Simulation summary

When Ca2Pt4Ga3Al (P-4m2) is calculated with r2SCAN, the mean Bader basin volume V$_{Bader}$ of Ca is 13.4 Å³, the mean Bader basin volume V$_{Bader}$ of Pt is 26.7 Å³, the mean Bader basin volume V$_{Bader}$ of Ga is 14.7 Å³ and the mean Bader basin volume V$_{Bader}$ of Al is 7.2 Å³. When CaPd2F11 (I4/mcm) is calculated with r2SCAN, the mean Bader basin volume V$_{Bader}$ of Ca is 11.9 Å³, the mean Bader basin volume V$_{Bader}$ of Pd is 10.1 Å³ and the mean Bader basin volume V$_{Bader}$ of F is 14.0 Å³. When BaYAlSe4 (P21/m) is calculated with r2SCAN+rVV10, the mean Bader basin volume V$_{Bader}$ of Ba is 27.6 Å³, the mean Bader basin volume V$_{Bader}$ of Y is 15.9 Å³, the mean Bader basin volume V$_{Bader}$ of Al is 5.5 Å³ and the mean Bader basin volume V$_{Bader}$ of Se is 36.1 Å³. We ran r2SCAN on EuTl$_{3}$ (P6$_{3}$/mmc) and found that its mean Bader basin volume V$_{Bader}$ of Eu is 22.0 Å³ and its mean Bader basin volume V$_{Bader}$ of Tl is 30.9 Å³. We ran r2SCAN on Eu$_{2}$FeH$_{6}$ (Fm$\bar{3}$m) and found that its mean Bader basin volume V$_{Bader}$ of Eu is 18.9 Å³, its mean Bader basin volume V$_{Bader}$ of Fe is 10.8 Å³ and its mean Bader basin volume V$_{Bader}$ of H is 7.9 Å³. When LaYMg$_{2}$ (Fm$\bar{3}$m) is calculated with r2SCAN, the mean Bader basin volume V$_{Bader}$ of La is 32.0 Å³, the mean Bader basin volume V$_{Bader}$ of Y is 24.9 Å³ and the mean Bader basin volume V$_{Bader}$ of Mg is 30.7 Å³. When low-temperature Cu$_{7}$PS$_{6}$ is calculated with r2SCAN, the mean Bader basin volume V$_{Bader}$ of Cu is 13.1 Å³, the mean Bader basin volume V$_{Bader}$ of P is 10.1 Å³ and the mean Bader basin volume V$_{Bader}$ of S is 20.1 Å³. When C5H2AgN5 (Pna2_1) is calculated with r2SCAN+rVV10, the mean Bader basin volume V$_{Bader}$ of Ag is 20.8 Å³, the mean Bader basin volume V$_{Bader}$ of C is 7.6 Å³, the mean Bader basin volume V$_{Bader}$ of N is 15.4 Å³ and the mean Bader basin volume V$_{Bader}$ of H is 3.0 Å³. We ran r2SCAN+U on K$_{2}$Cu$_{3}$RhF$_{12}$ (P$\bar{1}$) and found that its mean Bader basin volume V$_{Bader}$ of K is 20.2 Å³, its mean Bader basin volume V$_{Bader}$ of Cu is 9.3 Å³, its mean Bader basin volume V$_{Bader}$ of Rh is 10.6 Å³ and its mean Bader basin volume V$_{Bader}$ of F is 14.2 Å³. When Y$_{6}$SbP$_{2}$Te$_{3}$ (C2/m) is calculated with r2SCAN+rVV10, the mean Bader basin volume V$_{Bader}$ of Y is 16.4 Å³, the mean Bader basin volume V$_{Bader}$ of Sb is 39.4 Å³, the mean Bader basin volume V$_{Bader}$ of P is 32.3 Å³ and the mean Bader basin volume V$_{Bader}$ of Te is 40.3 Å³. When Pd6AuAl2 (C2/m) is calculated with r2SCAN, the mean Bader basin volume V$_{Bader}$ of Pd is 16.8 Å³, the mean Bader basin volume V$_{Bader}$ of Au is 18.8 Å³ and the mean Bader basin volume V$_{Bader}$ of Al is 7.2 Å³. We ran r2SCAN+rVV10 on Fr$_{4}$H$_{2}$S (I$\bar{4}$2d) and found that its mean Bader basin volume V$_{Bader}$ of Fr is 44.3 Å³, its mean Bader basin volume V$_{Bader}$ of H is 21.5 Å³ and its mean Bader basin volume V$_{Bader}$ of S is 39.3 Å³.